DFT results

RuNiSi$_{4}$ (P4/mmm) by WC => mean density of states in a window of roughly ±0.4 eV centred on E$_{F}$ 0.325 states/eV per atom
NbTiBa$_{2}$O$_{6}$ (P4/mmm), neutral interstitial hydrogen, 30-atom cell by optB88-vdW => mean density of states in a window of roughly ±0.4 eV centred on E$_{F}$ 0.244 states/eV per atom
η2-CuAl (C2/m), indium substituting for aluminum (next to 6 Al and 6 Cu), 1 in 15 by GGA-PBEsol => mean density of states in a window of roughly ±0.4 eV centred on E$_{F}$ 0.196 states/eV per atom
InAgTe$_{2}$ (R3m), neutral silver on the indium site, 28-atom cell by GGA-PBE (remark: doubtful) => mean density of states in a window of roughly ±0.4 eV centred on E$_{F}$ 0.260 states/eV per atom
SnSiGe2 (R3m), neutral O interstitial, 32-atom cell by r²SCAN => mean density of states in a window of roughly ±0.4 eV centred on E$_{F}$ 0.053 states/eV per atom
W$_{2}$TaC$_{3}$ (P$\bar{6}$m2), neutral tantalum on the tungsten site, 24-atom cell by GGA-PBE => mean density of states in a window of roughly ±0.4 eV centred on E$_{F}$ 0.434 states/eV per atom
Ni$_{3}$Co$_{3}$P$_{2}$As$_{4}$ (Cm), neutral nickel on the arsenic site (site 3 of 4), 24-atom cell by GGA-PBE => mean density of states in a window of roughly ±0.4 eV centred on E$_{F}$ 0.587 states/eV per atom
Ga$_{3}$Lu (Pm$\bar{3}$m) by GGA-PBEsol (remark: doubtful) => mean density of states in a window of roughly ±0.4 eV centred on E$_{F}$ 0.320 states/eV per atom
Al$_{4}$CuTi (P4/nmm), vanadium substituting for titanium, 1 in 4 by LDA => mean density of states in a window of roughly ±0.4 eV centred on E$_{F}$ 0.685 states/eV per atom, total magnetic moment per cell 0.004 μ_B, maximum spin magnetic moment on a single atom 0.007 μ_B
GaCuSe$_{2}$ (P3m1), tin substituting for gallium, 1 in 9 by r²SCAN => mean density of states in a window of roughly ±0.4 eV centred on E$_{F}$ 0.143 states/eV per atom
LiAg (R$\bar{3}$m) by PBE+D3(BJ) => mean density of states in a window of roughly ±0.4 eV centred on E$_{F}$ 0.285 states/eV per atom
pyrite-type PtSb2 (Pa-3), Au substituting for Pt, 1 in 8 by LAK => mean density of states in a window of roughly ±0.4 eV centred on E$_{F}$ 0.205 states/eV per atom
Mg14MoGa (Amm2) by GGA-PBEsol => mean density of states in a window of roughly ±0.4 eV centred on E$_{F}$ 0.543 states/eV per atom
CaGa (Cmcm), Sn substituting for Ga, 25% Sn by GGA-PBEsol => mean density of states in a window of roughly ±0.4 eV centred on E$_{F}$ 0.558 states/eV per atom
ordered Sn$_{0.5}$Ge$_{0.25}$Si$_{0.25}$ (P3m1), neutral tin-site vacancy (site 3 of 4), 32-atom cell by r²SCAN => mean density of states in a window of roughly ±0.4 eV centred on E$_{F}$ 0.224 states/eV per atom
Ga$_{2}$La (Cmmm), under -2.4% of biaxial strain in the (11-20) plane by r²SCAN => mean density of states in a window of roughly ±0.4 eV centred on E$_{F}$ 0.508 states/eV per atom